When the (10$\bar{1}$1) facet of Al$_{2}$NbTi$_{3}$ (#164) is calculated with DFT (r2SCAN), the specific surface energy is 2.28 J/m2. We ran DFT (r2SCAN) on xenotime-type scandium phosphate and found that its B$_{0}$ is 171 GPa.